Compound  Space group  Method  Result  measured
Sr$_{2}$TeSe  R3m  hybrid DFT (HSE06)  calculated smallest direct gap 3.11 eV; calculated E$_{g}$ (with SOC) 2.29 eV; calculated smallest same-k valence-to-conduction gap with SOC 2.85 eV  -
Zn$_{2}$GeSiAs$_{4}$  I$\bar{4}$  GW (G0W0@r2SCAN)  calculated smallest direct gap 1.56 eV; quasiparticle weight at the valence band maximum 0.77; Z$_{CBM}$ 0.77; calculated E$_{g}$ (with SOC) 1.43 eV; calculated smallest same-k valence-to-conduction gap with SOC 1.49 eV  -
RbAlAs2O7  P-1  DFT (r2SCAN)  calculated smallest direct gap 4.27 eV  -
CuSeO3·2H2O  P212121  hybrid DFT (HSE06)  calculated smallest direct gap 4.17 eV  -
LiMn2(PO4)2  P21  hybrid DFT (HSE06)  calculated smallest direct gap 1.17 eV  -
CoGaO3  R-3  hybrid DFT (HSE06)  calculated smallest direct gap 4.23 eV; calculated E$_{g}$ (with SOC) 4.12 eV  -
FeBa$_{12}$Si$_{3}$S$_{20}$  Pm  hybrid DFT (HSE06)  calculated smallest direct gap 1.00 eV  -
C$_{12}$H$_{18}$O$_{2}$  P$\bar{1}$  hybrid DFT (HSE06)  calculated smallest direct gap 4.80 eV; calculated E$_{g}$ (with SOC) 4.77 eV  -
Ba$_{2}$RbSbO$_{5}$  Immm  DFT (r2SCAN)  calculated smallest direct gap 3.31 eV; calculated E$_{g}$ (with SOC) 3.26 eV  -
PbSrCs$_{2}$F$_{6}$  Fm$\bar{3}$m  hybrid DFT (HSE06)  calculated smallest direct gap 6.42 eV; calculated E$_{g}$ (with SOC) 5.67 eV; calculated smallest same-k valence-to-conduction gap with SOC 5.74 eV  -
FeAgLiBr$_{5}$  C2/c  hybrid DFT (HSE06)  calculated smallest direct gap 2.55 eV  -
Ag$_{2}$TeS$_{3}$  Cc  hybrid DFT (HSE06)  calculated smallest direct gap 2.27 eV; calculated E$_{g}$ (with SOC) 2.23 eV; calculated smallest same-k valence-to-conduction gap with SOC 2.23 eV  -
AlAg$_{2}$NaF$_{8}$  C2/m  hybrid DFT (HSE06)  calculated smallest direct gap 2.97 eV  -
γ-orthorhombic B  -  hybrid DFT (HSE06)  calculated smallest direct gap 2.39 eV; calculated E$_{g}$ (with SOC) 2.21 eV  band gap 2.1 eV (γ (orthorhombic))
NpNiLi$_{2}$O$_{6}$  P1  hybrid DFT (HSE06)  calculated smallest direct gap 1.70 eV; calculated E$_{g}$ (with SOC) 1.64 eV  -
MgZrN2  I41/amd  hybrid DFT (HSE06)  calculated smallest direct gap 1.60 eV; calculated E$_{g}$ (with SOC) 1.57 eV  -